DFT results

DFT (r2SCAN) predicts that MgCd2ZnO4 [P1] has a unit-cell parameter a of 3.370 Å, a lattice constant b of 5.872 Å and a c of 5.964 Å.
r²SCAN+rVV10 predicts that Re3Cl8F [#8] (far configuration) has a unit-cell parameter a of 14.59 Å, a lattice constant b of 10.06 Å, a c of 9.073 Å and a shortest F–F distance of 4.766 Å.